Computed values

Y5PtS4 (space group I4/mmm), (100) surface, 3.9 Å film by vdW-DF-cx => mean density of states in a window of roughly ±0.2 eV centred on EF 1.317 states/eV per atom
ScHf4N4 (space group I4/m), (001) face, 6.7 Å film by BLYP (remark: doubtful: it includes the strain energy of another functional's geometry) => E_surf 1.17 J/m2
breyite (CaSiO3), Zr dopant on a Ca site (site 2 of 3), 1 in 6 by PBEsol (remark: doubtful: the moment doesn't fit the electron count, so bands are partly filled on this k-mesh) => calculated widest band gap in the vicinity of the Fermi level 4.693 eV, calculated HOMO-LUMO gap 0.000 eV
AuCu2Zn (space group F222) by PBEsol => ΘD (elastic) 259.3 K
TiMo3Te8 (space group Pmm2), neutral Te vacancy (site 2 of 4), 24-atom cell, from the pure elements by HSE06 (remark: doubtful: it includes the strain energy of another functional's geometry) => formation enthalpy 3.19 eV
VZnGa2 (space group I-4m2), (100) face, 3.6 Å film by LDA (remark: doubtful: it includes the strain energy of another functional's geometry) => E_surf 2.19 J/m2
LaNi2Ga (space group R-3m), Co dopant on a Ni site, 1 in 16 by LDA => mean density of states in a window of roughly ±0.4 eV centred on EF 0.745 states/eV per atom
Hf3Zr3In (space group P63/m), neutral B at an interstitial site, 28-atom cell by MS-PBEl => mean density of states in a window of roughly ±0.4 eV centred on EF 0.939 states/eV per atom
Sc4In3N7 (space group R3), Lu substituting for Sc (site 1 of 2), 25% Lu by HSE06 => calculated widest band gap in the vicinity of the Fermi level 3.018 eV, calculated HOMO-LUMO gap 3.018 eV
chalcopyrite AgGaTe2, Ti dopant on an Ag site, 1 in 8 by PBEsol => substitution energy E_sub 0.80 eV
Ag9Ga2Sn16 (space group Cm), close pair by PBEsol => mean density of states in a window of roughly ±0.4 eV centred on EF 0.397 states/eV per atom
TaW3MoN5 (space group P3m1) by PBEsol+DMFT => max. long-lived d moment (PM state) 0.133 Bohr magnetons, largest instantaneous d-shell magnetic moment 1.734 Bohr magnetons
ZrNiCuAl (space group F-43m) by HSE06 => mean density of states in a window of roughly ±0.4 eV centred on EF 0.317 states/eV per atom
MgHgTe2 (space group C2/c), As dopant on a Te site, 1 in 16 by HSE06 (remark: doubtful: the cells may differ in a second way, such as a distortion that only some of them made, so their differences needn't come from the stated change) => calculated widest band gap in the vicinity of the Fermi level 1.523 eV
Sc6SiSe5, film, in (010) orientation,, about 12 Å thick ({110} on the underlying cubic axes), with Al for the outermost Sc by r2SCAN => workfunction 4.57 eV
SrCd6Ag4 (space group P-6m2) by r2SCAN => mean density of states in a window of roughly ±0.4 eV centred on EF 0.393 states/eV per atom